A C atom (in C6H15NSi; bonded to 3 H and C; one of 4 alike) of reacted SiH3(NiPr2) (split into C6H16NSi (on N and Ta) and H (on Ta)) on bare cubic TaN(100), distorted (coverage 0.65 per nm²) was studied in RPBE ΔSCF on r2SCAN+rVV10 geometries (remark: its lab check passed, but had no case like this; the thin slab distorts; the surface is metastable, as it has a lower form; the slab is probably too thin, so it may be 0.4 eV off; other products may be lower; the hole is probably overscreened in this small cell), where its C 1s core-level binding energy relative to EF (calibrated against one experimental peak) equals 285.78 eV.